Compound, Symmetry, Functional, Result
ordered Ge2Sb2S2.5Te2.5, Cm, rVV10, lattice parameter a 35.26 Å; unit-cell parameter b 4.109 Å; unit cell dimension c 7.072 Å; lattice parameter β (conventional cell) 93.21 °
WPt6Au, P4/mmm, r²SCAN, lattice parameter a 3.975 Å; unit cell dimension c 7.864 Å